Computed values

| Formula | Symmetry | Method | Result |
|---|---|---|---|
| Na8UO6 | R-3, no. 148 | r²SCAN+rVV10 | 11 component of the elastic stiffness tensor in Voigt notation 85.6 GPa; 12 component of the elastic stiffness tensor in Voigt notation 23.2 GPa; 13 component of the elastic stiffness tensor in Voigt notation 7.8 GPa; 33 component of the elastic stiffness tensor in Voigt notation 41.7 GPa; 44 component of the elastic stiffness tensor in Voigt notation 1.8 GPa; 14 component of the elastic stiffness tensor in Voigt notation -0.4 GPa |
| TiNi2ZnAl4 | I4/mmm, no. 139 | r²SCAN | unscreened Drude plasma frequency ħω_p 3.86 eV; minimum unscreened plasma energy over polarizations 3.23 eV; first (lowest) plasmon energy 16.99 eV; absorptance averaged over the solar spectrum in the opaque limit 46 %; VLT (10 nm film) 24 %; spectral width of the indefinite-permittivity range 0.00 eV |
| Mg2ZrIn | P4/mmm, no. 123 | r²SCAN | mean atomic volume 21.4 Å^3/atom |
| V3(P2O7)2 | P2_1/c, no. 14 | r²SCAN+U | plasma energy 0.22 eV; root mean square (RMS) electron velocity on the Fermi surface 0.19 ×10⁵ m/s; product of electrical resistivity ρ and carrier mean free path λ 216 ×10⁻¹⁶ Ω m²; minimum plasma frequency 0.07 eV; largest principal plasma frequency 0.33 eV; resistivity–mean free path product along the best axis 103 ×10⁻¹⁶ Ω m² |
| TiIr3B4 | P6_3/m, no. 176 | r²SCAN | average QTAIM atomic volume of Ti 8.9 Å³; average QTAIM atomic volume of Ir 16.2 Å³; average QTAIM atomic volume of B 6.6 Å³ |
| AgVO3 | R-3 | HSE06 | theoretical minimum direct band gap 2.78 eV; theoretical band gap including spin-orbit coupling 2.64 eV |
| Hf3Ni2RhGa3 | P-62m, no. 189 | r²SCAN | Ga NQCC (absolute value) 14.9 MHz; highest-frequency Ga NQR line 7.46 MHz |
| PbCd2UO6 | R-3, no. 148 | r²SCAN | avg. Bader charge (Pb) 1.46 e; avg. Bader charge (Cd) 1.31 e; avg. Bader charge (U) 2.97 e; avg. Bader charge (O) -1.17 e |